Calculated properties

Calculations on a Si dangling bond (backed by three Si) with B in place of the Si near the interface of nitrided SiO2 on Si(001) (1.4 Å on the silicon side of interface no. 1) with r²SCAN (remark: one site in one model; not checked against measurements) yield a passivation reaction energy (negative if exothermic) exchanging atoms with α-rhombohedral B and Si (Fermi level at mid-gap of Si) of 0.53 eV.

With HSE, we obtain for a Si dangling bond (backed by three O) with B in place of the Si near the interface of SiO2 on Si0.5Ge0.5(001) strained to Si (3.2 angstroms inside the SiO2 (amorphous) from interface 2) (remark: one site in one model; not checked against measurements) a passivation reaction energy (negative if exothermic) exchanging atoms with α-rhombohedral B and Si (Fermi level at mid-gap of Si0.5Ge0.5) of -1.14 eV.